DFT results

* (101) surface of α-cristobalite SiO₂ with 4.9 Q³ silanols/nm², band of the symmetric N-H stretch of weakly hydrogen-bonded NH2 bonded to N (mixed with the N-H stretch of NH bonded to Mo and N; one mode per cell) at the reacting site after the step O-MoCl4* + N2H4 → O-MoCl3(NHNH2)* + HCl (earlier: MoCl5 binds at O-H and loses Cl as HCl), computational cell 1.6 nm² in area: rev-vdW-DF2 (remark: not checked against measurements; the product may have lower forms) out-of-plane IR intensity per cell 22 km/mol
* β-Si₃N₄(0001) with surface densities of 6.0 nm⁻² for NH₂ and 6.0 nm⁻² for NH, band of the bend of NH bonded to two Si (one mode per cell) at the reacting site after the step N-H* + N-HfCl3* → (N)2HfCl2* + HCl (earlier: HfCl4 binds at N-H and loses Cl as HCl), computational cell 1.5 nm² in area: r2SCAN+rVV10 (remark: not checked against measurements; the product may have lower forms) out-of-plane IR intensity per cell 5.8 km/mol
* hydroxylated monoclinic HfO₂(-111) slab carrying 2.3 bridging and 2.3 terminal OH groups per square nanometer, band of the bend of CH bonded to two C and Ru (mixed with the C-C stretch of CH bonded to two C and Ru; the highest in wavenumber of 4 such; one mode per cell) at the reacting site after the step O-H* + Ru(EtCp)(dmpd) → O-Ru(EtCp)* + Hdmpd (dmpd = 2,4-dimethylpentadienyl), computational cell 1.3 nm² in area: rev-vdW-DF2 (remark: not checked against measurements; the product may have lower forms) out-of-plane IR intensity per cell 0.1 km/mol
* bare Ir(111), band of the Mo-Cl stretch of Cl bonded to Mo (one mode per cell) at the reacting site after the step MoO2Cl2 → MoO2Cl* + Cl*, 1.0 nm² cell: rev-vdW-DF2 (remark: not checked against measurements; the product may have lower forms) out-of-plane IR intensity per cell 41 km/mol
* hydroxylated α-Al2O3(0001), with 15.3 bridging OH per nm², band of the O-H stretch of hydrogen-bonded OH bonded to two Al (2 modes per cell) at the reacting site before the step O-H* + Ru(EtCp)2 → O-Ru(EtCp)* + EtCpH, 1.4 nm² cell: DFT-PBEsol (remark: not checked against measurements) out-of-plane IR intensity per cell 0.4 km/mol
* H–Ge(100)(2×1) with one Ge–H bond per dimer atom, band of the umbrella of CH3 bonded to C (mixed with the wag of CH2 bonded to C and N; one mode per cell) at the reacting site after the step Ge-H* + Hf(NEtMe)4 → Ge-NEtMe* + HfH(NEtMe)3, computational cell 1.3 nm² in area: r2SCAN+rVV10 (remark: not checked against measurements; the product may have lower forms) out-of-plane IR intensity per cell 10 km/mol
* (2×1)-reconstructed Si(100) surface with each dimer capped by one NH₂ and one H and all NH₂ on the same side of the row, band of the wag of NH2 bonded to Si (4 modes per cell) at the reacting site before the step N-H* + HfCl4 → N-HfCl3* + HCl, computational cell 1.2 nm² in area: rev-vdW-DF2 (remark: not checked against measurements) out-of-plane IR intensity per cell 190 km/mol
* a-InGaZnO₄ surface at a coverage of 6.9 OH/nm², band of the antisymmetric Si-C stretch of CH3 bonded to Si (mixed with the rock of CH3 bonded to Si; skeletal bend at Si bonded to two C and two O; one mode per cell) at the reacting site after the step O-H* + O-SiMe2(NMe2)* → (O)2SiMe2* + HNMe2 (earlier: SiMe2(NMe2)2 binds at O-H and loses NMe2 as HNMe2), computational cell 1.2 nm² in area: DFT-PBEsol (remark: not checked against measurements; one small patch, and a learned potential made the glass; the product may have lower forms; rough, from few k-points) I_IR per cell (in-plane, x + y) 130 km/mol
* AlN(10-10) with 1 ML NH₂ atop surface Al and 1 ML H atop surface N (one per site), band of the antisymmetric N-H stretch of NH2 bonded to Al and Hf (one mode per cell) at the reacting site before the step N-H* + N-Hf(NH2)3* → (N)2Hf(NH2)2* + NH3 (earlier: HfCl4 binds at N-H and loses Cl as HCl, then NH3 replaces the grafted group's Cl with NH2, releasing HCl (three times)), computational cell 0.9 nm² in area: DFT-PBEsol (remark: not checked against measurements; another conformer than in r2SCAN+rVV10; rough, from few k-points) I_IR per cell (in-plane, x + y) 8.2 km/mol
* clean (0001) surface of ruthenium, band of the rock of CH3 bonded to C (mixed with the skeletal bend at N bonded to two C and Ru; the 5th highest in wavenumber of 5 such; one mode per cell) at the reacting site after the step SiH3(NiPr2) → SiH3* + NiPr2*, computational cell 1.0 nm² in area: r2SCAN+rVV10 (remark: not checked against measurements; the product may have lower forms) out-of-plane IR intensity per cell 0.0 km/mol
* clean (110) surface of molybdenum, band of the torsion of CH3 bonded to C (one mode per cell) at the reacting site after the step Ru(dmbd)(CO)3 → Ru(dmbd)(CO)2* + CO* (dmbd = 2,3-dimethylbutadiene), computational cell 1.1 nm² in area: rev-vdW-DF2 (remark: not checked against measurements; the product may have lower forms) out-of-plane IR intensity per cell 0.0 km/mol